Calculated properties

With HSE06 hybrid DFT, we obtain for Sb incorporated on the Li sublattice in ferroelectric lithium niobate [R3c, no. 161] (with the pure elements as reservoirs) (remark: not checked against measurements) a formation energy (EF = Eg/2) of 0.81 eV. Calculations on Rh incorporated on the Al sublattice in Al2SbAs [P-4m2, no. 115] (an ordered alloy, with the pure elements as reservoirs) with HSE06 hybrid DFT (remark: a hybrid suits this metal reservoir poorly; not checked against measurements) yield a formation energy (EF = Eg/2) of 1.31 eV, a lowest-formation-energy charge state at midgap of 0.00 e, a formation energy E_f of the defect with charge +1 for a Fermi level at the top of the valence band of 1.17 eV, a formation energy E_f of the defect with charge 0 for a Fermi level at the top of the valence band of 1.31 eV and a formation energy E_f of the defect with charge -1 for a Fermi level at the top of the valence band of 2.38 eV. Calculations on Sc incorporated on the Al sublattice in Al4Sb3As [P-43m, no. 215] (an ordered alloy, with the pure elements as reservoirs) with rev-vdW-DF2 with HSE06 band edges (remark: not checked against measurements) yield a formation energy (EF = Eg/2) of -0.16 eV and a lowest-formation-energy charge state at midgap of 0.00 e. With r2SCAN+rVV10 with HSE06 band edges, we obtain for Br incorporated on the S sublattice in CdI2-type hafnium disulfide (with the pure elements as reservoirs) (remark: not checked against measurements) a formation energy (EF = Eg/2) of -0.17 eV and a lowest-formation-energy charge state at midgap of 1 e.